compound, space group, method, remark, result
Mg2 O6 Sr1 Te1, C2/m, hybrid DFT (HSE06), -, calculated direct band gap 5.36 eV
ErInO3, P63cm, hybrid DFT (HSE06), 4f levels left out, calculated direct band gap 3.74 eV; calculated Eg (with SOC) 3.48 eV
TlPd2Se3 (thallium palladium selenide), P-3m1, hybrid DFT (HSE06), -, calculated direct band gap 0.45 eV
MnCrNbO6 (manganese chromium niobium oxide), P312, DFT (r2SCAN), -, calculated direct band gap 1.62 eV
double perovskite Sr2CuTeO6, -, r2SCAN+U, -, calculated direct band gap 2.23 eV
As1 Bi1 Ga1 K1 Sb2, Pnma, hybrid DFT (HSE06), -, calculated direct band gap 0.85 eV
CsBaSb (cesium barium antimonide), Pnma, hybrid DFT (HSE06), -, calculated direct band gap 1.80 eV; calculated Eg (with SOC) 1.75 eV
Ga2Se5 (gallium selenide), Pnnm, r2SCANh, -, calculated direct band gap 1.91 eV; calculated Eg (with SOC) 1.82 eV; mass density 4.89 g/cc; ΔE vs. competing phases 39 meV atom⁻¹
Sb1 Se1, Pbcm, r2SCAN+rVV10, -, calculated direct band gap 0.51 eV
ThBeAs2 (thorium beryllium arsenide), P2_1/c, hybrid DFT (HSE06), -, calculated direct band gap 0.60 eV
Ge1 S1 Se1, P2_1/c, DFT (r2SCAN), -, calculated direct band gap 2.12 eV
BePtO3 (beryllium platinum oxide), R-3c, hybrid DFT (HSE06), -, calculated direct band gap 2.62 eV